Formula; Space group; Case; Theory; Remark; Result
CsSr2Nb3O10; P4/mmm; neutral Sr vacancy, 32-atom cell; DFT-r2SCAN; doubtful; total magnetic moment per cell 2 μB
calcite-type FeBO3; -; neutral vacant O site (Va_{O}), 40-atom cell; DFT-PBEsol; -; total magnetic moment per cell 0.009 μB
Co1 Ni2 Sn4; R-3m; Fe replacing Ni (Fe_{Ni}), 1 in 8; SOGGA; doubtful; total magnetic moment per cell 1.656 μB
Sc3GaN4; Pmmm; Si substituting for N (site 4 of 5), 12.5% Si; BLYP; doubtful; "total magnetic moment per cell 0.109 μB; maximum site-projected spin moment 0.056 μB"
Fe2 K3 Na1 O8; P-3m1; Rh replacing Fe (Rh_{Fe}), 1 in 6; HLE17; doubtful; "total magnetic moment per cell 7 μB; maximum site-projected spin moment 1.387 μB"
Gd2Ti2O7; Fd-3m; Ca substituting for Gd, 1 in 8; DFT-r2SCAN; -; "total magnetic moment per cell 48 μB; maximum site-projected spin moment 6.820 μB"
Ga5 In2 Sb7; I-4m2; Hg replacing Ga (Hg_{Ga}) (site 2 of 3), 1 in 10; DFT-HSE06; doubtful; "total magnetic moment per cell 0.000 μB; maximum site-projected spin moment 0.000 μB"
Ca1 Ge2 O5; Pbam; Mn replacing Ca (Mn_{Ca}), 1 in 4; EV93; -; "total magnetic moment per cell 5 μB; maximum site-projected spin moment 4.562 μB"
Br6 Cs1 Mn1 Sc1; P312; Cl replacing Br (Cl_{Br}), 5.56% Cl; DFT (LDA); -; "total magnetic moment per cell 15 μB; maximum site-projected spin moment 4.771 μB"
LaSb5O12; R-3m; Sm substituting for La, 1 in 4; DFT-r2SCAN; -; "total magnetic moment per cell 5 μB; maximum site-projected spin moment 5.051 μB"
Hf2 S4 Se2 Sn1; P-3m1; P replacing Se (P_{Se}), 1 in 8; rVV10; doubtful: the moment doesn't fit the electron count, so bands are partly filled on this k-mesh; "total magnetic moment per cell 0.778 μB; maximum site-projected spin moment 0.150 μB"
α-TeO2; -; Mn replacing Te (Mn_{Te}), 1 in 16; r2SCAN+rVV10; -; "total magnetic moment per cell 3 μB; maximum site-projected spin moment 2.418 μB"
BiSbOS2; P4/nmm; P substituting for S (1-fold site), 12.5% P; HSE06+D3(BJ); doubtful; "total magnetic moment per cell 0.111 μB; maximum site-projected spin moment 0.042 μB; theoretical largest gap near EF 0.263 eV"
Cu1 O4 Se1; C2/c; Nb replacing Se (Nb_{Se}), 1 in 6; r2SCAN+D3(BJ)-ATM; -; "total magnetic moment per cell 5 μB; maximum site-projected spin moment 0.694 μB"
K2Cu3Se4O12; P-1; neutral Se vacancy (site 1 of 2), 42-atom cell; EV93; -; "total magnetic moment per cell 5.992 μB; maximum site-projected spin moment 0.648 μB"
SrSiO3; Pm-3m; Gd substituting for Sr, 1 in 8; DFT-r2SCAN; doubtful; "total magnetic moment per cell 7.065 μB; maximum site-projected spin moment 6.564 μB"